Computed values

Q: What does HSE06 give for O_i near the a-Al2O3/a-InGaZnO4 interface (2.3 Å into the amorphous InGaZnO4 from interface 1, bonded to 2 O at charge +2, bonded to 2 Ga + 1 Zn at charge -2) (remark: one site in one model; the defect moves or rebonds away from this site)?
A: The net spin moment (charge state -1) is 1 μB, the length of the O atom's shortest bond, to Ga (charge state -1) is 1.825 Å, the intrinsic atomic orbital (IAO) charge of the O atom (charge state -1) is -0.92 e and the largest Hirshfeld spin of one atom, on O (charge state -1) is 0.51 μB.

Task: estimate the HSE06 result for missing O atom with N added, near the boundary of amorphous Al2O3 on amorphous InGa3Zn2O8 (2.6 Å into the amorphous InGa3Zn2O8 from interface 1) (remark: one site in one model).
Answer: net spin moment (charge state 0) 1 μB, length of the N atom's shortest bond, to Ga (charge state 0) 1.852 Å, intrinsic atomic orbital (IAO) charge of the N atom (charge state 0) -0.97 e and largest Hirshfeld spin of one atom, on N (charge state 0) 0.74 μB

Q: What does HSE06 give for Co on Mo's site in free-standing monolayer 2H-MoTe2 (remark: may be a broken-symmetry spin state; such sites, shapes and spins missed their lab check)?
A: The net spin moment (charge +2) is 1 μB, the net spin moment (charge 0) is 3 μB and the net spin moment (charge -2) is 1 μB.

Q: What does HSE06 give for a C vacancy with 4 N in place of 4 Si beside it near the interface of SiO2 on the polar faces of 4H-SiC (3.8 Å into the 4H-SiC from interface 1, the Si face, (0001), of 4H-SiC against SiO2) (remark: one site in one model)?
A: The net spin moment (charge state +1) is 1 μB and the largest Hirshfeld spin of one atom, on C (charge state +1) is 0.52 μB.

Q: What does HSE06 give for an O vacancy with 2 N in place of 2 O beside it near the interface of amorphous Al2O3 on amorphous InGaZn4O7 (0.1 Å into the amorphous Al2O3 from interface 1) (remark: one site in one model; the defect moves or rebonds away from this site)?
A: The net spin moment (charge state +2) is 0.00 μB.

Task: estimate the HSE06 result for an N vacancy near the interface of Si3N4 on the polar faces of GaN (5.5 Å into the amorphous Si3N4 from interface 1, the Ga face, (0001), of GaN against Si3N4, at a site bonded to 3 Si) (remark: one site in one model; the defect moves or rebonds away from this site).
Answer: net spin moment (charge state -1) 0.00 μB and shortest distance across the vacancy, Si-Si (charge state -1) 4.13 Å

Task: estimate the r2SCAN result for a single La interstitial in amorphous SiOₓ, x = 1.5 (charge +1, mean over cells) (remark: the glass is a bond-switching model).
Answer: net spin moment (at the start of migration) 0 μB, distance from La to its nearest atom (at the start of migration) 2.10 Å and strain energy of the glass (at the start of migration) 5.92 eV

Task: estimate the HSE06+D3(BJ) result for an O vacancy with added 2 F near the interface of amorphous HfO2 on monolayer WSe2 (2.0 Å into the amorphous HfO2 from interface 1) (remark: one site in one model).
Answer: net spin moment (charge state 0) 0.00 μB

Q: What does HSE06 give for an adatom of Hf on free-standing monolayer 1T-HfSe2 (remark: the spin is unsure; such sites, shapes and spins missed their lab check)?
A: The net spin moment (charge +1) is 1 μB.

Q: What does HSE06 give for Sn_B defect in a freestanding h-BN monolayer (remark: such sites, shapes and spins missed their lab check)?
A: The net spin moment (charge -1) is 0.0 μB, the distance from the Sn atom to its nearest neighbour, N (charge -1) is 2.10 Å and the Bader charge of the Sn atom (charge -1) is 1.17 e.

Task: estimate the HSE06 result for V_N near the Si3N4/Al0.25Ga0.75N interface on the polar faces of Al0.25Ga0.75N (3.7 Å into the amorphous Si3N4 from interface 2, the N face, (000-1), of Al0.25Ga0.75N against Si3N4, at a site bonded to 3 Si) (remark: one site in one model).
Answer: net spin moment (charge state +1) 0.00 μB and shortest distance across the vacancy, Si-Si (charge state +1) 2.49 Å

Q: What does r2SCAN give for an interstitial copper impurity in amorphous hydrogenated silicon-rich nitride (SiN:H, 13% H) (charge 0, mean over cells' lowest sites) (remark: the glass is a bond-switching model; the guest binds to a flaw of the glass in some cells)?
A: The net spin moment is 1 μB.

Task: estimate the HSE06 result for an O vacancy with added H near the interface of SiO2 on the polar faces of GaN (0.7 Å into the amorphous SiO2 from interface 1, the Ga face, (0001), of GaN against SiO2) (remark: one site in one model).
Answer: net spin moment (charge state +1) 0.00 μB, length of the H atom's shortest bond, to Si (charge state +1) 1.6 Å and intrinsic atomic orbital (IAO) charge of the H atom (charge state +1) -0.21 e

Q: What does HSE06 give for H substituting for Se in free-standing monolayer 2H-WSe2 (remark: such sites, shapes and spins missed their lab check)?
A: The net spin moment (charge +1) is 0.0 μB, the distance from the H atom to its nearest neighbour, W (charge +1) is 2.04 Å, the Bader charge of the H atom (charge +1) is -0.45 e, the net spin moment (charge 0) is 1 μB, the distance from the H atom to its nearest neighbour, W (charge 0) is 1.90 Å and the Bader charge of the H atom (charge 0) is -0.42 e.

Q: What does HSE06 give for Nb on W's site in free-standing monolayer WSi2N4 (remark: such sites, shapes and spins missed their lab check)?
A: The net spin moment (charge 0) is 1 μB, the distance from the Nb atom to its nearest neighbour, N (charge 0) is 2.11 Å, the Bader charge of the Nb atom (charge 0) is 2.03 e, the net spin moment (charge -1) is 0.0 μB, the distance from the Nb atom to its nearest neighbour, N (charge -1) is 2.12 Å and the Bader charge of the Nb atom (charge -1) is 2.01 e.

Task: estimate the HSE06 result for Sn substituting for Ga near the a-HfO2/a-InGaZnO4 interface (3.3 Å into the amorphous InGaZnO4 from interface 1, at a site bonded to 4 O) (remark: one site in one model).
Answer: net spin moment (charge state +1) 0.00 μB, length of the Sn atom's shortest bond, to O (charge state +1) 2.025 Å and intrinsic atomic orbital (IAO) charge of the Sn atom (charge state +1) 1.76 e

Q: What does HSE06 give for an O dangling bond (backed by one Si) near the interface of SiO2 on Si0.75Ge0.25(001) strained to Si (5.4 Å into the amorphous SiO2 from interface 1) (remark: one site in one model)?
A: The net spin moment (charge state -1) is 0.00 μB, the length of the O atom's shortest bond, to Si (charge state -1) is 1.532 Å and the intrinsic atomic orbital (IAO) charge of the O atom (charge state -1) is -1.06 e.

Q: What does HSE06 give for Ir on W's site in free-standing monolayer 2H-WS2 (remark: such sites, shapes and spins missed their lab check)?
A: The net spin moment (charge 0) is 1 μB, the distance from the Ir atom to its nearest neighbour, S (charge 0) is 2.28 Å, the Bader charge of the Ir atom (charge 0) is 0.27 e, the net spin moment (charge -1) is 0.0 μB, the distance from the Ir atom to its nearest neighbour, S (charge -1) is 2.29 Å and the Bader charge of the Ir atom (charge -1) is 0.27 e.

Task: estimate the HSE06 result for an O vacancy with added H and F near the a-SiO2/a-InGaZnO4 interface (model 2) (1.7 Å into the amorphous SiO2 from interface 1) (remark: one site in one model; the defect moves or rebonds away from this site).
Answer: net spin moment (charge state +2) 0.00 μB

Q: What does HSE06 give for an O vacancy near the interface of amorphous Al2O3 on amorphous In3GaZn2O8 (0.4 Å into the amorphous Al2O3 from interface 2, at a site bonded to 2 Al + 2 Zn) (remark: one site in one model)?
A: The net spin moment (charge state +2) is 0.00 μB and the shortest distance across the vacancy, Al-Zn (charge state +2) is 3.53 Å.

Task: estimate the HSE06 result for a Si dangling bond (backed by two Si and one O) with B in place of the Si near the interface of HfO2/SiO2 on Si(001) (0.6 Å into the Si from interface 1, the upper (001) face of Si against SiO2) (remark: one site in one model; its depth differs with its charge).
Answer: net spin moment (charge state +1) 1 μB, length of the B atom's shortest bond, to O (charge state +1) 1.324 Å, intrinsic atomic orbital (IAO) charge of the B atom (charge state +1) 0.34 e and largest Hirshfeld spin of one atom, on Si (charge state +1) 0.49 μB

Task: estimate the HSE06 result for missing O atom with F added, near the boundary of amorphous HfO2 on amorphous InGaZn4O7 (2.7 Å into the amorphous InGaZn4O7 from interface 1) (remark: one site in one model).
Answer: net spin moment (charge state +1) 0.00 μB, length of the F atom's shortest bond, to Zn (charge state +1) 2.037 Å and intrinsic atomic orbital (IAO) charge of the F atom (charge state +1) -0.76 e

Task: estimate the HSE06 result for a Si dangling bond (backed by two O and one Si) with As in place of the Si near the interface of SiO2 on Si(110) (1.4 Å into the amorphous SiO2 from interface 1) (remark: one site in one model).
Answer: net spin moment (charge state 0) 0.00 μB, length of the As atom's shortest bond, to O (charge state 0) 1.766 Å and intrinsic atomic orbital (IAO) charge of the As atom (charge state 0) 0.94 e

Q: What does r2SCAN give for an interstitial indium impurity in amorphous hydrogenated silicon-rich nitride (SiN:H, 13% H) (charge +1, mean over cells' lowest sites) (remark: the glass is a bond-switching model)?
A: The net spin moment is 0 μB.

Q: What does HSE06 give for a Si dangling bond (backed by one Ge, one O and one Si) with added SH near the interface of HfO2/SiO2 on Si0.75Ge0.25(001) strained to Si (0.6 Å into the Si0.75Ge0.25 from interface 1, the upper (001) face of Si0.75Ge0.25 against SiO2) (remark: one site in one model)?
A: The net spin moment (charge state 0) is 0.00 μB.

Task: estimate the HSE06 result for the Fe-for-In substitution with H introduced near the bixbyite In2O3(001)/amorphous Al2O3 heterointerface (3.7 Å into the bixbyite In2O3 from interface 1) (remark: one site in one model).
Answer: net spin moment (charge state +1) 5 μB and largest Hirshfeld spin of one atom, on Fe (charge state +1) 4.23 μB

Task: estimate the HSE06 result for an O vacancy near the interface of ZrO2/SiO2 on Si(001) (2.2 Å into the amorphous SiO2 from interface 1, the upper (001) face of Si against SiO2, at a site bonded to 2 Si) (remark: one site in one model).
Answer: net spin moment (charge state +2) 0.00 μB and shortest distance across the vacancy, Si-Si (charge state +2) 4.00 Å

Q: What does HSE06 give for a Ge3≡Ge• dangling bond near the Al2O3/Ge(001) interface (0.5 Å into the Ge from interface 2, the lower (001) face of Ge against Al2O3) (remark: one site in one model)?
A: The net spin moment (charge state -1) is 0.00 μB, the length of the Ge atom's shortest bond, to Ge (charge state -1) is 2.516 Å and the intrinsic atomic orbital (IAO) charge of the Ge atom (charge state -1) is 0.04 e.

Q: What does HSE06 give for an O vacancy near the interface of monoclinic HfO2(001) on amorphous SiO2 (6.2 Å into the amorphous SiO2 from interface 1, at a site bonded to 2 Si) (remark: one site in one model)?
A: The net spin moment (charge state +1) is 1 μB, the shortest distance across the vacancy, Si-Si (charge state +1) is 2.69 Å and the largest Hirshfeld spin of one atom, on Si (charge state +1) is 0.30 μB.

Q: What does HSE06 give for Mo on W's site in free-standing monolayer 2H-WTe2 (remark: such sites, shapes and spins missed their lab check)?
A: The net spin moment (charge 0) is 0.0 μB, the distance from the Mo atom to its nearest neighbour, Te (charge 0) is 2.71 Å and the Bader charge of the Mo atom (charge 0) is 0.64 e.

Q: What does HSE06 give for vacant N site near the junction of Si3N4 with the (001) surface of Si (2.4 Å into the amorphous Si3N4 from interface 1, at a site bonded to 3 Si) (remark: one site in one model)?
A: The net spin moment (charge state +1) is 0.00 μB and the shortest distance across the vacancy, Si-Si (charge state +1) is 2.33 Å.

Task: estimate the HSE06-D3(BJ) on r²SCAN+rVV10 geometries result for one Cl atom on free-standing pristine monolayer h-BN (at the transition state for passing through) (remark: bonds of the sheet break open).
Answer: net spin moment 1 μB and calculated gap between the filled and empty levels at Γ (in a periodic sheet of 72 atoms) 2.65 eV